First-principles data

Q: What does PET-OMat-S (machine-learned potential) give for LaPdCuCd (space group R3m)?
A: The bulk elastic modulus is 66 GPa.

Task: estimate the MACE-MPA-0 (machine-learned potential) result for CaCl4Ni (space group I4/mcm, no. 140).
Answer: bulk elastic modulus 35 GPa